crystal	case	functional	remark	result
reaction MoCpN* → MoN* + (Cp)* on Mo(111)	-	r2SCAN+rVV10//rev-vdW-DF2	the same calculation in rev-vdW-DF2 missed its lab check; DFT didn't follow the whole path	activation barrier relative to the adsorbed reactant 1.06 eV
reaction Mo(N(CH3)2)4* → Mo(N(CH3)2)3* + N(CH3)2* on Si-terminated tetragonal MoSi2(112) precovered with 6.1 Cl per nm²	1.65 nm² cell	RPBE//rev-vdW-DF2	the surface itself rearranges; includes a transfer of charge that depends on the cell, and is probably overstated; the layer rearranges into a higher form than its reference, and a lower one may exist; the search may have missed a lower arrangement of the layer; may include a further rebuilding of the surface	activation barrier relative to the adsorbed reactant 5.28 eV
the reaction Ta(N(CH3)2)2N* → Ta(N(CH3)2)2* + N* on N-terminated ε-TaN(10-11)	-	r2SCAN+rVV10//rev-vdW-DF2	the same calculation in rev-vdW-DF2 missed its lab check; the saddle has no imaginary mode on a rigid slab	activation barrier relative to the adsorbed reactant 1.78 eV
SiN* + * → N* + Si* on Al/Rh-terminated RhAl(110), with * a surface site	-	r2SCAN+rVV10//rev-vdW-DF2	the same calculation in rev-vdW-DF2 missed its lab check; only an estimate, as no saddle converged	activation barrier relative to the adsorbed reactant 1.17 eV
elementary step NH₃* → NH₂* + H* on EtCp-covered Ir(111) (1.2 EtCp nm⁻²)	1.61 nm² cell	optB88-vdW//rev-vdW-DF2	the same calculation in rev-vdW-DF2 missed its lab check on clean surfaces' barriers	activation barrier relative to the adsorbed reactant 1.21 eV; transition-state energy relative to the separately adsorbed products 0.74 eV
the reaction Ti(CH3)* → Ti(CH2)* + H* on Si-terminated C49-TiSi2(021) (axes a < c < b)	-	optB88-vdW//rev-vdW-DF2	the same calculation in rev-vdW-DF2 missed its lab check; the barrier may be too low, as DFT didn't follow the whole path	activation barrier relative to the adsorbed reactant 0.94 eV
the reaction Ti(NH2)* → Ti(NH)* + H* on N/Ti-terminated TiN(100)	-	RPBE//rev-vdW-DF2	the barrier may be too low, as DFT didn't follow the whole path	activation barrier relative to the adsorbed reactant 0.87 eV
dissociation of adsorbed COOH into adsorbed COH and O on Ru(0001)	-	RPBE//rev-vdW-DF2	-	activation barrier relative to the adsorbed reactant 1.30 eV
dissociation of adsorbed SiH₂I₂ into adsorbed SiHI₂ and an adsorbed H atom on Si-terminated IrSi(011) (axes b < a < c)	-	RPBE//rev-vdW-DF2	it probably has a faster way to split; the reactant is unbound in this method, so this means little	activation barrier relative to the adsorbed reactant 0.00 eV
cleavage of surface-bound SiN into adsorbed N and Si atoms on the Ni/Si-terminated (111) facet of NiSi	-	r2SCAN+rVV10//rev-vdW-DF2	the same calculation in rev-vdW-DF2 missed its lab check	activation barrier relative to the adsorbed reactant 0.90 eV
the reaction RhI* → Rh* + I* on Si-terminated MnP-type RhSi(011) (axes b < a < c)	-	r2SCAN+rVV10//rev-vdW-DF2	the same calculation in rev-vdW-DF2 missed its lab check; the top lies below the separated reactants or products	activation barrier relative to the adsorbed reactant 0.56 eV
reaction PH* → H* + P* on Mo/N-terminated β-Mo2N(001)	-	RPBE//rev-vdW-DF2	the program warned about an electronic state; the saddle is mainly another motion than the bond's breaking	activation barrier relative to the adsorbed reactant 0.31 eV
the reaction CF3C(O)2CHC(O)O* → CF3C(O)2CHCO* + O* on Cu(111)	-	rev-vdW-DF2	this method missed its lab check	activation barrier relative to the adsorbed reactant 0.77 eV
SiHOCH₃* → SiOCH₃* + H* on the Si-terminated TaSi₂(10-12) surface	-	optB88-vdW//rev-vdW-DF2	the same calculation in rev-vdW-DF2 missed its lab check; the surface itself rearranges	activation barrier relative to the adsorbed reactant 0.21 eV
elementary step Co(CH₂CHCH₂)* → Co* + CH₂CHCH₂* on the Si-terminated CoSi₂(111) slab	-	optB88-vdW//rev-vdW-DF2	the same calculation in rev-vdW-DF2 missed its lab check	activation barrier relative to the adsorbed reactant 0.84 eV
the reaction SiH3OCH(CH2N(CH3)2)(CH3)* → SiH2OCH(CH2N(CH3)2)(CH3)* + H* on Ni-terminated δ-Ni2Si(100) (axes b < a < c)	-	r2SCAN+rVV10//rev-vdW-DF2	the same calculation in rev-vdW-DF2 missed its lab check; it probably has a faster way to split	activation barrier relative to the adsorbed reactant 0.01 eV; Ea,app (from the gas-phase reactant) -3.52 eV
dissociation of adsorbed WOI into adsorbed WI and O on W(110)	-	optB88-vdW//rev-vdW-DF2	the same calculation in rev-vdW-DF2 missed its lab check	activation barrier relative to the adsorbed reactant 0.86 eV
dissociation of adsorbed CH₃CH₂CH₂CH₃ into adsorbed CH₃CH₂CH₂CH₂ and H on Rh(211)	-	r2SCAN+rVV10//rev-vdW-DF2	the same calculation in rev-vdW-DF2 missed its lab check; the slab's lower magnetic state isn't used	activation barrier relative to the adsorbed reactant 0.46 eV; Ea,app (from the gas-phase reactant) -0.37 eV
CH₂CH* → C₂H₂* + H* on the Si-terminated NiSi₂(111) surface	-	RPBE//rev-vdW-DF2	-	activation barrier relative to the adsorbed reactant 1.61 eV
the reaction HCO* → CO* + H* on Al-terminated Al3Ti(110)	-	rev-vdW-DF2	this method missed its lab check	activation barrier relative to the adsorbed reactant 0.55 eV
the reaction H2O2* → 2 OH* on Ni(111)	-	optB88-vdW//rev-vdW-DF2	the same calculation in rev-vdW-DF2 missed its lab check; the saddle is mainly another motion than the bond's breaking	activation barrier relative to the adsorbed reactant 0.04 eV; Ea,app (from the gas-phase reactant) -0.56 eV
CCHCHCHC* → CCHCHCC* + H* on Al/Sc-terminated Al₃Sc(111)	-	r2SCAN+rVV10//rev-vdW-DF2	the same calculation in rev-vdW-DF2 missed its lab check; a much lower path may exist	activation barrier relative to the adsorbed reactant 1.20 eV
reaction Al(dmap)Cl2* → AlCl2* + dmap* on Al-terminated θ-CuAl2(001)	dmap: 1-dimethylamino-2-propoxide	optB88-vdW//rev-vdW-DF2	the same calculation in rev-vdW-DF2 missed its lab check	activation barrier relative to the adsorbed reactant 1.68 eV; Ea,app (from the gas-phase reactant) -0.29 eV
surface reaction AlH₂I* → AlH₂* + I* on the Al-terminated γ-TiAl(110) surface	-	rev-vdW-DF2	this method missed its lab check; a bond is so stretched that an adsorbate may be little more than its pieces	activation barrier relative to the adsorbed reactant 0.40 eV